Calculated properties

* H2O adsorbed on bare diamond(100), with symmetric dimers (2×1), coverage 0.99 per nm², reacted: split into OH (on C) and H (on C), 1 O-H bond opened: ωB97M-V//r²SCAN+rVV10 (remark: the same calculation in r2SCAN+rVV10 missed its lab check; other products may be lower) reaction energy for chemisorption from the gas, with reaction at the surface (negative = exothermic) -3.34 eV
* dissociative electron attachment to gas-phase SnF(OH) yielding F⁻ and Sn(OH): r²SCAN-D4//ωB97X-D3(BJ) (remark: not checked against measurements) thermochemical threshold at 0 K 2.05 eV
* gaseous SeI, name: selenium monoiodide: r²SCAN-D4//ωB97X-D3(BJ) (remark: not checked against measurements; probably a little low, as the bonds to iodine come out too short) EA (vertical) 2.25 eV, VDE (anion) 2.37 eV
* CH3F/IrAl(110) with mixed Al/Ir termination: detailed balance with unit sticking on rev-vdW-DF2 (remark: this method missed its lab check on binding energies) base-10 logarithm of the desorption rate constant in s⁻¹ at 200 °C 12.2, base-10 logarithm of the desorption rate constant in s⁻¹ at 300 °C 12.6, base-10 logarithm of the desorption rate constant in s⁻¹ at 400 °C 12.8
* polar orthorhombic (Pca21) HfO2 with Ca on 3.12% of the cation sites and compensating vacancies on 1.56% of the O sites, (111)-oriented film at -2% epitaxial strain, biaxial, one Hf31CaO63 special quasirandom structure, uniform switching in which polar layers become spacers and vice versa: HSE06 on r²SCAN+rVV10 geometries (remark: not checked against measurements) switching barrier Eb 49.8 meV per formula unit
* monoclinic ZrO2, substitutional Si on the Zr site (Si_Zr), N↑ − N↓ equivalent to 0 μB at q = 0 and 1 μB at q = -1, higher-lying local minimum at q = 0: hybrid DFT (HSE06) (remark: other motions may carry the capture; the host also self-traps holes; from an extrapolated curve; such barriers missed their lab check, and real ones can be far lower) activation barrier for capture of a hole at charge -1, Marcus model 0.92 eV
* beta-Si3N4, defect pair of substitutional Ge on the Si site and a N-site vacancy (Ge_Si–V_N), charge +1, on the N site with 3 Si at 1.73 to 1.74 Å, atom: N with 2 Si at 1.71 to 1.74 Å and 1 Ge at 1.89 Å, 1.9 Å from the defect: HSE06 ΔSCF on r²SCAN geometries (remark: such values missed their lab check) ΔEB(N 1s) relative to the same site in the perfect lattice 0.12 eV, ΔEB(N 1s) relative to the perfect-crystal N site average 0.22 eV
* gallium zinc oxide (amorphous, 2 Ga per 1 Zn), O atom (bonded to 2 Ga and 1 Zn; 3.52 Å from the defect) at an O vacancy (charge 0; the missing O was bonded to 3 Ga; nearest metals Ga at 1.4 Å, Ga at 1.6 Å, Ga at 2.3 Å, Zn at 3.2 Å and Ga at 3.3 Å): DFT (r2SCAN) (remark: such values missed their lab check; a learned potential made the glass) ¹⁷O NMR quadrupolar coupling parameter C_Q 6.14 MHz, quadrupolar asymmetry parameter ηQ 0.57
* the reaction Mo((CH3)3CN)2(N(CH3)2)2(NH)* → Mo((CH3)3CN)2(N(CH3)2)2* + NH* on Mo/N-terminated β-Mo2N(001): harmonic transition-state theory on r²SCAN+rVV10//rev-vdW-DF2 (remark: the same calculation in rev-vdW-DF2 missed its lab check on barriers) base-10 logarithm of the forward reaction rate constant in s⁻¹ at 200 °C 5.7, base-10 logarithm of the forward reaction rate constant in s⁻¹ at 300 °C 7.1, base-10 logarithm of the forward reaction rate constant in s⁻¹ at 400 °C 8.0, log10 kb (s⁻¹ per site, unit coverages) at 300 °C -4.6
* alpha-quartz SiO2 (No. 154), N interstitial (N_i): G0W0 from r²SCAN + r²SCAN relaxation energies (remark: a lower state may be missing; a charge may not be stable; an unsure finite-size correction; the carriers may be the host's own; the host's gap may be too narrow; not converged with the cell's size; not checked against measurements) (+3/+2) charge transition level above the VBM 0.73 eV
* α-Al2O3, Br interstitial (Br_i), lowest-energy state along the hop path: DFT-PBEsol (remark: not checked against measurements) defect relaxation volume in charge state -1 at EF = E_VBM 26.7 Å³, relaxation volume at charge -1, Fermi level at the bottom of the conduction band 18.5 Å³
* atomic P adsorbate on the CoSi2(111) surface with Si termination: rev-vdW-DF2 Bader charge on the adsorbate (net) -0.64 e, work function change upon adsorption at one adsorbate per 1.12 nm² 0.02 eV, upper end of the adsorbate's harmonic vibrational spectrum 298 cm-1